According to GFN1-xTB (tight binding), 2H-AlP (under biaxial strain of -1.2% in the (11-20) plane) has an E_strain of 2.673 meV/atom and an average in-plane stress (tensile positive) of -1.672 GPa.
According to PBEsol, Sn3C2Ge (I-4m2) (uniaxial strain ε = +0.75% along [110]) has an E_strain of 0.342 meV/atom and a uniaxial stress (tension positive) of 0.755 GPa.
At the MACE-MPA-0 (machine-learned potential) level, a sheet of TiF3 (-1% biaxial strain in its plane) shows an E_strain of 0.193 meV/atom and a mean in-plane stress (σxx + σyy)/2 (negative in compression) of -0.108 N/m.
At the PET-OMat-S (machine-learned potential) level, Be4Se3S (P-43m) (under biaxial strain of -2% in the (111) plane) shows an E_strain of 8.272 meV/atom and an average in-plane stress (tensile positive) of -4.132 GPa.
At the MACE-MPA-0 (machine-learned potential) level, ZnWO4 (P2/c) (+0.5% biaxial strain in the (001) plane) shows an E_strain of 0.358 meV/atom and an average in-plane stress (tensile positive) of 0.972 GPa.
At the PET-OMat-S (machine-learned potential) level, ScInGaN3 (Imm2) (under biaxial strain of -1.2% in the (001) plane) shows an E_strain of 2.104 meV/atom and an average in-plane stress (tensile positive) of -2.035 GPa.
At the rigid-ion Morse (force field) level, MgZn5O6 (Cm) (under biaxial strain of -0.8% in the (001) plane) shows an E_strain of 0.790 meV/atom and an average in-plane stress (tensile positive) of -1.358 GPa.
According to GFN1-xTB (tight binding), PtNi3Si4 (Cmc2_1) (uniaxial strain ε = +0.8% along [010]) (remark: doubtful: it relaxed to a cell whose proportions differ from the given one's by over 8%) has an E_strain of 0.285 meV/atom and a uniaxial stress (tension positive) of 0.505 GPa.
According to Stillinger-Weber (force field), Zn5S3Se2 (R3m) (+2.4% uniaxial strain along [1-100]) has an E_strain of 3.166 meV/atom and a uniaxial stress (tension positive) of 2.035 GPa.
According to PBE+D3(BJ), 2H-WSe2 (uniaxial strain ε = +2% along [11-20]) has an E_strain of 4.412 meV/atom and a uniaxial stress (tension positive) of 3.526 GPa.
At the SevenNet-l3i5 (machine-learned potential) level, Li3Co2VO6 (C2/m) (-3% [010] uniaxial strain, lateral dimensions fixed) shows an E_strain of 5.064 meV/atom and a uniaxial stress (tension positive) of -6.466 GPa.
According to PET-OMat-S (machine-learned potential), α-quartz SiO2 (P3221) (-1% biaxial strain in the (0001) plane) has an E_strain of 0.822 meV/atom and an average in-plane stress (tensile positive) of -0.992 GPa.
At the MACE-MPA-0+D3(BJ) (machine-learned potential) level, a two-dimensional structure of Sn5S9Se (ε_biax = +3% in plane) shows an E_strain of 20.10 meV/atom and a mean in-plane stress (σxx + σyy)/2 (negative in compression) of 2.504 N/m.
According to SevenNet-l3i5 (machine-learned potential), CdMn2ZnTe4 (R3m) (uniaxial strain ε = -0.8% along [11-20]) has an E_strain of 0.207 meV/atom and a uniaxial stress (tension positive) of -0.257 GPa.
According to PBEsol, YNbO4 (P2/c) (under biaxial strain of +1% in the (010) plane) has an E_strain of 2.269 meV/atom and an average in-plane stress (tensile positive) of 3.212 GPa.
According to PBEsol, MgCdSSe (R3m) (+1.2% uniaxial strain along [0001]) has an E_strain of 0.656 meV/atom and a uniaxial stress (tension positive) of 0.767 GPa.